Calculated properties

TiN(100) (clean surface), C atom (in C3H9Si; bonded to 3 H and Si; one of 3 alike) of the adsorbed product of the step SiMe3Cl → SiMe3* + Cl*, at a coverage of 0.86/nm² by r2SCAN on r2SCAN+rVV10 geometries (remark: the product may have lower forms) → Bader charge of C (ground state) -0.76 e, Bader charge of C (with the core hole, counting its charge) -1.45 e, adsorbate's gain of Bader electrons with the core hole (which overstates the charge transfer) 0.44, range of the initial-state C 1s shifts over the like atoms (highest less lowest) 0.11 eV
hydrogenated amorphous silicon carbonitride (SiCN:H) with 21% H (modelled as Si46N32C26H28), reaction Si-C + H2O → Si-OH + H-C of one molecule with one Si-C bond, at one 2.08 Å bond picked as typical, with the attacked Si bonded to 1 H, 1 N and 2 C, and the leaving C to 1 H and 3 Si at angles of 93°, 120° and 138° to the bond by PBE0-D3(BJ) on r2SCAN+rVV10 geometries (remark: the same calculation in r2SCAN+rVV10 missed its lab check on reaction energies; the glass is a bond-switching model; other bonds change too; this glass's gap and easiest reactions may be those of defects) → reaction energy (from the free gas and the empty glass, negative if favourable) -1.37 eV
MoP (space group P-6m2, no. 187), isolated 1.11 nm thick (0001) slab, 7 atomic planes, top and bottom surfaces terminated by phosphorus by r2SCAN meta-GGA (remark: this method missed its lab check on elements' work functions) → work function 5.61 eV
amorphous InGaZnO4 (cooled at 3 K/ps), O atom (bonded to 1 In, 2 Ga and 1 Zn; 2.66 Å from the defect) at an O vacancy (charge 0; the missing O was bonded to 1 In, 1 Ga and 1 Zn; nearest metals In at 1.7 Å, Zn at 2.0 Å, Ga at 2.1 Å, Zn at 2.8 Å and Ga at 3.1 Å) by HSE06 on r2SCAN geometries (remark: such values missed their lab check; a learned potential made the glass; it may ionize in a larger cell) → quadrupole coupling C_Q of ¹⁷O -4.57 MHz
a Si dangling bond (backed by two Si and one O) with added H near the interface of Al2O3 on Si(001), 0.6 Å into the Si from interface 1, the upper (001) face of Si against Al2O3 by HISS (remark: one site in one model; a lower structure may be missing; the same calculation in HSE06 missed its lab check) → passivation reaction energy (negative if exothermic) exchanging atoms with H2 molecules (Fermi level at mid-gap of Si) -1.26 eV
amorphous In-Ga-Zn oxide (In:Ga:Zn = 1:1:4), In atom (neighbours O at 2.07, 2.12, 2.14, 2.16 and 2.26 Å; nearest metal Zn at 2.99 Å; 2.5 Å from the defect) at an O vacancy holding two H (charge +1; as two H on metals; the missing O was bonded to 2 In and 2 Zn; nearest metals Zn at 2.0 Å, In at 2.0 Å, Zn at 2.2 Å, In at 2.9 Å and Ga at 3.0 Å) by HSE06 on r2SCAN geometries (remark: a learned potential made the glass; the structure isn't a minimum in HSE06; this form is never the stable one in HSE06) → net s spin on the atom (in its PAW sphere) -0.003 electrons, net p spin on the atom (in its PAW sphere) -0.004 electrons, net d spin on the atom (in its PAW sphere) 0.001 electrons
scission of surface-bound RhCl(PF3) into surface-bound RhCl and PF3 on Rh(211) by rev-vdW-DF2 → Rh-P distance in the transition state (breaking bond) 2.86 Å, magnitude of the transition state's imaginary frequency (rigid slab) 96 cm-1, net Bader charge on the adsorbate in the transition state -0.35 e, zero-point correction to the forward barrier -0.02 eV
AlRu (space group Pm-3m, no. 221), uniaxial strain ⊥ (100), zero transverse strain by r2SCAN meta-GGA (remark: run without spin, though a magnetic state lies lower at the highest stress; past the first instability in r2SCAN) → distance between the Ru-Ru neighbours that the load stretches most (at 18% tensile strain) 3.518 Å, distance between the Ru-Ru neighbours that the load stretches most (at 21% tensile strain) 3.607 Å, distance between the Ru-Ru neighbours that the load stretches most (at 24% tensile strain) 3.696 Å, distance between the Ru-Ru neighbours that the load stretches most (at 27% tensile strain) 3.786 Å, distance between the Ru-Ru neighbours that the load stretches most (at 30% tensile strain) 3.875 Å